Calculated properties

Q: What does GFN1-xTB (tight binding) give for Ge7C (space group P-43m, cubic)?
A: The Vickers hardness (empirical estimate) is 5.513 GPa, the longitudinal speed of sound in a polycrystal is 5.107 km/s, the transverse speed of sound in a polycrystal is 2.681 km/s and the elastic Debye temperature is 322.2 K.

Q: What does DFT-PBEsol give for B3P2N (space group Cmc21, orthorhombic)?
A: The Vickers hardness (empirical estimate) is 29.91 GPa, the longitudinal speed of sound in a polycrystal is 12.26 km/s, the transverse speed of sound in a polycrystal is 7.894 km/s and the elastic Debye temperature is 1221 K.

Task: estimate the DFT (LDA) result for Al4As3P (space group P-43m, cubic).
Answer: Vickers hardness (empirical estimate) 6.429 GPa, longitudinal speed of sound in a polycrystal 6.267 km/s, transverse speed of sound in a polycrystal 3.505 km/s and elastic Debye temperature 415.9 K

Task: estimate the DFT-PBE result for Al4AsP3 (space group Pm, monoclinic).
Answer: Vickers hardness (empirical estimate) 6.176 GPa, longitudinal speed of sound in a polycrystal 6.961 km/s, transverse speed of sound in a polycrystal 3.986 km/s and elastic Debye temperature 468.9 K